Simulation summary

Q: What does DFT (r2SCAN) give for Li3NbO3 (space group R-3, no. 148)?
A: The enthalpy of formation is -2.17 eV per atom.